According to RPBE//rev-vdW-DF2, the reaction Ni(iPr-dad)2(g) + Al(CH3)3(g) → NiAl(s) + 4 CH3CH(CH3)NCH2(g) + 2/3 CH3CCH(g) + 1/2 C2H4(g) + 1/6 H2(g) (iPr-dad: 1,4-diisopropyl-1,4-diazabutadiene) (remark: this method missed its lab check, putting depositions too far uphill) has a reaction energy (electronic) of 0.63 eV, a ΔrG at 200 °C, pi = 1 bar for every gas of -2.23 eV, a ΔrG at 300 °C, pi = 1 bar for every gas of -2.78 eV and a ΔrG at 400 °C, pi = 1 bar for every gas of -3.32 eV.
At the DFT-PBEsol level, antipolar orthorhombic (Pbca) Hf0.25Zr0.75O2 with Ti on 6.25% of the cation sites (stress-free, one quasi-random Zr23Hf7Ti2O64 cell) (remark: not checked against measurements) shows a total energy difference with respect to the polar Pca2_1 polymorph of -9.6 meV per formula unit.
According to harmonic transition-state theory on optB88-vdW//rev-vdW-DF2, the reaction Mo((CH3)3CN)2(N(CH3)2)2* → Mo((CH3)3CN)2(CH3NCH2)(N(CH3)2)* + H* on Mo(321) precovered with 16.2 B per nm² (1.67 nm² cell) (remark: the same calculation in rev-vdW-DF2 missed its lab check on clean surfaces' barriers; an adsorbed state may be short-lived; the barrier may be far too high, as the path may not begin at the reactant's lowest pose; only an estimate, as no saddle converged; may be too fast, as any rise to the separated fragments isn't counted) has a log10 of the rate constant of the forward reaction in s⁻¹ at 200 °C of -1.9, a log10 of the rate constant of the forward reaction in s⁻¹ at 300 °C of 0.8 and a log10 of the rate constant of the forward reaction in s⁻¹ at 400 °C of 2.7.
At the r2SCAN on r2SCAN+rVV10 geometries level, a surface O atom (bonded to 2 Hf, and to C of the adsorbate; 0.1 Å above the adsorbate-free surface's top heavy atom; O-Hf 2.17 to 2.30 Å, O-adsorbate C 1.31 Å) beside reacted hexafluorobutadiene (split into C4F4 (on Hf and O) and 2 × F (on Hf)) on pristine (001) facet of m-HfO2 (coverage 0.95 per nm²) (remark: the surface is metastable, as it has a lower form; other products may be lower) shows a ground-state q_Bader(O) of -1.28 e and a q_Bader(O) with the core hole (hole charge included) of -0.76 e.
At the DFT-r2SCAN level, cleavage fracture on (110) planes in CuZn [No. 221] (cut between atomic planes 2.06 Å apart, with Cu and Zn outermost on both sides) shows a cohesive stress at a rigid separation of 0.15 Å of 11.1 GPa, a cohesive stress at a rigid separation of 0.3 Å of 16.7 GPa, a cohesive stress at a rigid separation of 0.45 Å of 19.3 GPa, a cohesive stress at a rigid separation of 0.5 Å of 19.3 GPa, a cohesive stress at a rigid separation of 0.6 Å of 19.1 GPa and a cohesive stress at a rigid separation of 0.8 Å of 17.5 GPa.
According to LAK on r2SCAN geometries, a Zn atom (bonded to 4 O; 3.66 Å from the defect) at interstitial H (charge -1; as H on metal; nearest metals Zn at 1.6 Å, Zn at 1.7 Å, Zn at 2.9 Å, Zn at 3.2 Å and Zn at 3.2 Å) in amorphous In-Zn oxide (In:Zn = 1:5) (remark: such values missed their lab check; a learned potential made the glass; usually not the lowest form at this charge; includes a lasting rearrangement of the glass) has an electric quadrupole interaction constant C_Q(⁶⁷Zn) of 17.0 MHz.
At the DFT-r2SCAN level, an oxygen substitutional on phosphorus next to phosphorus on the indium site in zinc-blende indium phosphide [No. 216] (charge +1, C3v symmetry, local vibrational mode: the 5th highest of 7 found about its light atoms, in a phonon gap) (remark: further local modes may be missing) shows a fraction of the mode's kinetic energy localized on the defect's O atom of 0.80, a highest single-atom kinetic energy fraction of the mode among 3 In neighbors at 2.17 Å from the defect O atom of 0.04, a fraction of the mode's kinetic energy on an In atom 2.17 Å from the defect's O (2nd largest fraction among 3 such atoms) of 0.04, a fraction of the mode's kinetic energy localized on the defect's P atom of 0.03, a proportion of the vibrational mode's kinetic energy carried by an In neighbour 2.17 Å away from the O of the defect (3rd greatest share of 3 such neighbours) of 0.03 and an angle of the mode eigenvector to a ⟨111⟩ axis at the defect's oxygen atom of 0 degrees.
According to HSE06 on r2SCAN+rVV10 geometries, Pca2₁ Hf0.5Zr0.5O2 with 3.12% Ba on cation sites, compensated by vacancies on 1.56% of O sites ((001) film at +1% biaxial strain, one quasi-random Zr16Hf15BaO63 cell, lowest unconstrained path found for polarization reversal in 32 formula units) (remark: not checked against measurements; the path passes a structure below both polar states) has a switching barrier Eb of 30.9 meV per formula unit.
At the B3LYP-D4/C-PCM level, the first transition state in the aqueous cleavage of the Si-H bond of Si(SiH3)2(OH)-H (a cluster model of silicon) by water (helped by NH3) (3 further explicit waters, etchant at 1 mol/L, associative path; at this point: Si-O forms and H transfer) shows a Si–H(leaving group) distance of 1.477 Å, a modulus of the imaginary frequency ωi of 905 1/cm, a forming Si–O bond distance of 2.354 Å and a ∠(incoming group···central atom–leaving group) of 76 degrees.
At the transition-state theory on r2SCAN+rVV10 level, the etch step HBr(g) → Br (on 1 Al) + H (on 1 O), with the surface's O-Al and O-Al parted (HBr splitting its H-Br bond, starting over Al and O) on a-Al2O3 with 7.2 F atoms/nm² (1.11 nm² cell) (remark: not checked against measurements; a lower path may exist; a surface atom is also pulled from its site; one patch of a glass that a learned potential made; the surface is metastable, as it has a lower form) shows a decadic logarithm of the barrier-crossing frequency per vacant site in s⁻¹ from the gas at 1 Torr and 600 °C of 4.3, a decadic logarithm of the barrier-crossing rate constant in s⁻¹ from the adsorbed state at 25 °C of 7.1, a decadic logarithm of the barrier-crossing rate constant in s⁻¹ from the adsorbed state at 250 °C of 9.6 and a decadic logarithm of the barrier-crossing rate constant in s⁻¹ from the adsorbed state at 600 °C of 11.0.
According to PW6B95-D3(BJ)//ωB97X-D3(BJ), the gas-phase protolysis Sn(NH2)Cl + NH3 → Sn(NH2)2 + HCl has a ΔHr(T = 298 K) of 106.3 kJ/mol.
At the r2SCAN+rVV10 with HSE06 band edges level, interstitial Ni in 1T-HfS2 [P-3m1] (remark: a lower state may be missing) shows a ZPL position for hole capture by a center of charge +1 of 1.07 eV and a relaxation energy E_rel (hole capture, initial charge +1) of 1.12 eV.
According to DD-RSH-CAM, B on O's site in B-Nb2O5 [C2/c] (on the 8f site with 2 Nb neighbours at a mean 1.94 Å) (remark: a lower state may be missing; an unsure finite-size correction) has a FWHM at room temperature of the luminescence from hole capture by a centre of charge +4 of 0.78 eV.
According to rev-vdW-DF2 on r2SCAN+rVV10 geometries, the reaction Si-Si + H2S → Si-SH + H-Si of one molecule with one Si-Si bond in hydrogenated amorphous silicon, with 10% H (modelled as H12Si108) (at one 2.45 Å bond picked for a low product, with the attacked Si bonded to 1 H and 3 Si, and the leaving Si to 4 Si at angles of 109°, 119° and 122° to the bond) (remark: not checked against measurements; a learned potential made the glass; some cells of the glass have a lower form) has an energy of the pre-reaction complex relative to the gas-phase molecule and the bare glass of -0.51 eV.
At the ωB97M-V//ωB97X-D3(BJ) level, gaseous Cr(CO)5(NCMe) (name: (acetonitrile)pentacarbonylchromium) (remark: not checked against measurements; the ion may have a lower form) shows an adiabatic electron affinity (optimised anion fragmented but still loosely held together) of 1.04 eV.
According to rev-vdW-DF2, the reaction cyclo[CH(Si)CHCHCHCH]* → (Cp)* + Si* on Si-terminated Mo5Si3(110) (remark: this method missed its lab check) has an activation energy (Ea) relative to the adsorbed reactant state of 0.90 eV.
According to HSE06 ΔSCF on r2SCAN geometries, a beryllium substitutional on gallium next to a fluorine substitutional on nitrogen in wurtzite gallium nitride (charge -1, atom: F with 1 Be at 1.63 Å and 1 Ga at 1.97 Å, part of the defect) (remark: such values missed their lab check, which had only other elements) has a F 1s XPS chemical shift vs. F on the N site (q = +2) of -2.64 eV.
At the r2SCAN with half a core hole level, an O atom (neighbours Ga at 1.95 Å (which has 4 O), Zn at 2.07 Å (3 O), Zn at 2.09 Å (5 O), In at 2.11 Å (4 O); 2.42 Å from the defect) at an O vacancy (charge 0; the missing O was bonded to 1 In, 1 Ga and 1 Zn; nearest metals Ga at 1.6 Å, Zn at 1.8 Å, In at 2.5 Å, Zn at 3.2 Å and Ga at 3.3 Å) in amorphous In-Ga-Zn oxide (In:Ga:Zn = 1:2:1) (remark: such values missed their lab check; a learned potential made the glass) shows an O K-edge absorption onset shift relative to the same atom without the defect of -1.21 eV and an O K-edge XANES centroid shift (same atom, with defect minus without) of -0.53 eV.
At the RPBE-D3(0) on r2SCAN+rVV10 geometries level, a single C atom interacting with a perfect free-standing graphene monolayer (remark: r2SCAN+rVV10 missed the one such barrier measured; bonds of the sheet break open; the atom probably desorbs more easily than it passes; changing places with one of the sheet's atoms may be far easier; changing places with one of the sheet's atoms is probably far easier; partly strain, at r2SCAN+rVV10's lattice constant) shows a barrier height for translocation through the sheet starting from where it lands of 2.64 eV.
According to HSE06 on r2SCAN geometries, a Zn atom (with a share of the trapped electrons; neighbours O at 1.96, 2.06 and 2.15 Å; nearest metal Ga at 2.43 Å; 6.21 Å from the defect) at interstitial H (charge -1; as a hydroxyl; nearest metals Ga at 2.3 Å, Zn at 2.4 Å, Zn at 2.6 Å, Zn at 2.7 Å and Zn at 3.0 Å) in amorphous Ga-Zn oxide (Ga:Zn = 1:2) (remark: such values missed their lab check; a learned potential made the glass; metals trap two of the electrons, and in HSE06 such forms are almost never as stable as charge +1; includes a lasting rearrangement of the glass) has an electric quadrupole interaction constant C_Q(⁶⁷Zn) of 26.9 MHz and a quadrupole asymmetry parameter η of 0.55.
According to LDA on r2SCAN+rVV10 geometries, a ferroelectric Pca2_1 Hf0.5Zr0.5O2(001) film sandwiched between Mo(110) electrodes under short-circuit conditions (8 cation planes thick, ordered alloy, bcc Mo strained to fit the film, abrupt single-domain model, polarization counted from cubic fluorite, with V in place of all the outermost cations and 1/2 O added for each outermost cation at its top interface, polarized toward the top interface) (remark: not checked against measurements; sensitive to spin) has a change in electron barrier height at the top interface relative to the stoichiometric interface of 0.77 eV.
According to DFT-r2SCAN, a complex of hydrogen with silicon-site platinum close to where SiO2 meets (001)-oriented Si (3.6 Å into the Si from interface 1) (remark: one site in one model; not checked against measurements) has an energy gained on binding H from an interstitial site 7.1 Å deep in the Si (positive if bound), with EF at the Si valence-band maximum of 1.07 eV, a BE vs. interstitial H at depth 7.1 Å in Si (EF at Si midgap, positive = bound) of 1.39 eV and a binding energy Eb vs. H_i located 7.1 Å into the Si (EF at the Si CBM, positive = bound) of 1.61 eV.
According to HISS, indium vacancy (V_In) in the vicinity of the Al2O3/In0.5Ga0.5As(110) interface (2.6 Å into the In0.5Ga0.5As from interface 2, the lower (110) face of In0.5Ga0.5As against Al2O3, at a site bonded to 4 As, Fermi level at the VBM of In0.5Ga0.5As, against tetragonal In) (remark: one site in one model; includes a wider rearrangement of the stack; a hybrid's energy for a metal is a doubtful reference; not checked against measurements) has a formation energy of the defect with charge q = 0 of 2.88 eV.
At the harmonic transition-state theory on RPBE//rev-vdW-DF2 level, the elementary step SiCl3N(CH3)2* → N(CH3)2* + SiCl3* over silicon-terminated ZrSi2(021) indexed with c < a < b (remark: a lower path, on which other bonds change too, may exist; only an estimate, as no saddle converged; the reactant is unbound in this method, so this means little) shows a log10 of the rate constant of the forward reaction in s⁻¹ at 200 °C of -6.7, a log10 of the rate constant of the forward reaction in s⁻¹ at 300 °C of -3.4 and a log10 of the rate constant of the forward reaction in s⁻¹ at 400 °C of -1.0.